We ran TM on SrSi₄O₉ [P6̄c2, #188] and found that its average electron effective mass is 0.51 m_0.
We ran AM05 on AlP [F4̄3m, #216] (at the lattice parameters of AlAs) and found that its average electron effective mass is 0.35 m_0.
We ran mBJ on CaO₂ [Pna2₁, #33] (remark: doubtful) and found that its average electron effective mass is 1.95 m_0.
When CaIrO3-type Al₂O₃ is calculated with DFT-r2SCAN, the average electron effective mass is 0.38 m_0.
When Cs₂SnClBr₅ [I4mm, #107] is calculated with LAK, the average electron effective mass is 0.43 m_0.
When Cd3HgS3Se [Amm2] is calculated with HSE12s, the average electron effective mass is 0.13 m_0.
We ran DFT-r2SCAN on BaAl₄O₇ [C2/c, #15] and found that its average electron effective mass is 0.43 m_0.
We ran HSE06+D3(BJ) on C₁₄H₁₄Cl₂N₂OZn [P1̄, #2] (under an applied pressure of 3 GPa) and found that its average electron effective mass is 5.41 m_0.
When CdClI [P21/m] is calculated with rev-vdW-DF2, the average electron effective mass is 0.29 m_0.
When ordered Si₀.₂Ge₀.₈ [R3̄m, #166] (under an applied pressure of 3 GPa) is calculated with DFT-r2SCAN, the average electron effective mass is 0.28 m_0.
We ran DFT-PBEsol on Fr4HgP2 [R-3m] and found that its average electron effective mass is 0.23 m_0.
We ran SCAN on ordered Cs₀.₅Rb₀.₅MgSb₀.₇₅As₀.₂₅ [I4mm, #107] and found that its average electron effective mass is 0.32 m_0.
We ran revTPSS on SiI₃At [Pmn2₁, #31] (under an applied pressure of 6 GPa) and found that its average electron effective mass is 0.42 m_0.
We ran AM05 on ordered Cd₀.₅Zn₀.₅Te [P4̄m2, #115] and found that its average electron effective mass is 0.07 m_0.
When ordered Mg₀.₅Zn₀.₅GaAlO₄ [Imm2, #44] ((001) plane strained biaxially by -1.5%) is calculated with r2SCAN+D4, the average electron effective mass is 0.33 m_0.
We ran DFT-HSE06 on Al₄SiC₄ [P6₃mc, #186] ((0001) plane strained biaxially by -1%) and found that its average electron effective mass is 0.33 m_0.
We ran HSE06+D3 on gamma-GaSe (+0.5% strain applied along the [112̄0] axis) and found that its average electron effective mass is 0.15 m_0. Experimentally, unstrained GaSe (phase not stated) has an electron mass of 1.6 m_e (along c).
When ordered YTa₀.₅Nb₀.₅O₄ [Pnc2, #30] (under an applied pressure of 12 GPa) is calculated with DFT-PBEsol (remark: doubtful), the average electron effective mass is 1.04 m_0.
When ordered Sn₀.₅Si₂.₅N₄ [F4̄3m, #216] is calculated with MVS, the average electron effective mass is 0.45 m_0.
We ran DFT-r2SCAN on Cd3Hg2Se3TeS [Cm] (remark: doubtful: the gap is so narrow that the bands may be inverted) and found that its average electron effective mass is 0.04 m_0.
We ran HSE12s on BAl2N2As [P3m1] and found that its average electron effective mass is 0.28 m_0.
When Li2BeSnSe4 [I-4] (at 0.5 GPa) is calculated with DFT (LDA), the average electron effective mass is 0.27 m_0.
When CaNbVO6 [Cm] (+1.5% shear strain between [010] and [100]) is calculated with DFT-PBEsol (remark: doubtful), the average electron effective mass is 2.47 m_0.
We ran r2SCAN+D3(BJ) on C8H12N4 [P-1] (+2.4% uniaxial strain along [001], other dimensions held) (remark: doubtful) and found that its average electron effective mass is 4.22 m_0.
We ran DFT (LDA) on defect chalcopyrite HgGa2Se4 [I-4] (+2% uniaxial strain along [001]) and found that its average electron effective mass is 0.10 m_0.
We ran DFT-r2SCAN on ordered HfRhSb₀.₇₅As₀.₂₅ [P4̄3m, #215] (remark: doubtful) and found that its average electron effective mass is 0.34 m_0.
We ran DFT-r2SCAN on Cs₂InSb [P2₁/m, #11] (remark: doubtful) and found that its average electron effective mass is 1.03 m_0.
We ran r2SCAN+D3(BJ) on C₃₈H₅₂N₂Se₂ [P1̄, #2] (remark: doubtful: the cell isn't fully relaxed) and found that its average electron effective mass is 1.65 m_0.
We ran r2SCAN+rVV10 on ordered Mo₀.₇₅W₀.₂₅Te₂ [Imm2, #44] (uniaxial ε_[100] = -2.4%, ε⊥ = 0) (remark: doubtful) and found that its average electron effective mass is 0.47 m_0.
We ran r2SCAN+D3(BJ) on C₆H₅FN₂ [P1̄, #2] (under an applied pressure of 3 GPa) (remark: doubtful) and found that its average electron effective mass is 4.55 m_0.
When tetragonal WO₃ [P4/ncc, #130] (uniaxial ε_[100] = +3.6%, ε⊥ = 0) is calculated with optB88-vdW, the average electron effective mass is 0.23 m_0. Measurements on unstrained WO3 (P21/c) find an electron mass of 0.9 m_e (298 K, approximate value).
We ran MS1 on CS₂ [Cmce, #64] (remark: doubtful) and found that its average electron effective mass is 2.11 m_0.